First-principles data

r²SCAN+rVV10 run on Hg3Cd2Se2Te3 [No. 8], (010) face, film 9.2 angstroms in thickness finished: electron affinity = 4.3 eV
DFT (PBE) run on wurtzite GaSb [P63mc], (10-10) surface, 7.6 Å film finished: electron affinity = 4.0 eV [observed: GaSb (cubic, F-43m): electron affinity 4.06 eV (300 K)]